Calculated properties

| Compound | Method | Remark | Thermochemical reaction threshold ΔE(0 K) [eV] |
|---|---|---|---|
| formation of the Si(OH)2⁺/F⁻ ion pair in electron collisions with free SiF(OH)2 molecules | PBE0-D3(BJ)//ωB97X-D3(BJ) | not checked against measurements | 10.29 |